Computed values

| Formula | Symmetry | Method | Remark | Highest zone-center phonon frequency [cm⁻¹] |
|---|---|---|---|---|
| Sr2GeO4 | P21/m | r²SCAN | without LO-TO splitting | 748 |